Calculated properties

monoclinic GaAlNa2P2H2 [Cm] was studied in HSE06 (remark: doubtful: it includes the strain energy of another functional's geometry), where its mixing energy relative to NaAlPH and NaGaPH in the P63mc structure equals 1.212 meV atom⁻¹.